formula	symmetry	functional	result	observed
orthorhombic intermetallic IrCu₃Al₂	Cmmm, no. 65	PBEsol	softest optical mode frequency at q = 0 (negative if unstable) 121.9 1/cm	-
CGeSi3	R3m	r2SCAN	density of states within about 0.2 eV of the Fermi energy 0.092 states/eV per atom	-
monoclinic AgAsCO	P2₁/m, no. 11	rVV10	enthalpy of formation -0.1 eV atom⁻¹	-
rhombohedral zirconium gallium carbide (Zr₂GaC)	R3m, no. 160	PET-MAD-S 1.6 (machine-learned potential)	enthalpy of formation -0.8 eV atom⁻¹	-
Heusler HfNi2Al	Fm-3m	r2SCAN	a 6.042 Å; crystallographic density D_x 9.723 g/cm³; ⟨d_NN⟩ 2.616 Å	a = 6.081 Å (Cu2MnAl type)
rhombohedral ordered In₀.₇₅Al₀.₂₅P₀.₇₅Sb₀.₂₅	R3m, no. 160	MACE-MPA-0 (machine-learned potential)	enthalpy of formation -0.2 eV atom⁻¹	-
rhombohedral ordered In₀.₈Al₀.₂As	R3m, no. 160	evGW@r2SCAN	calculated E_g^dir 0.845 eV	-
orthorhombic barium manganese oxide (BaMnO₂)	Cmcm, no. 63	HSE06	density of states within about 0.2 eV of the Fermi energy 0.147 states/eV per atom; electron spin polarization in an energy window around E_F -18.30 %; maximum atom-resolved spin moment 3.570 Bohr magnetons	-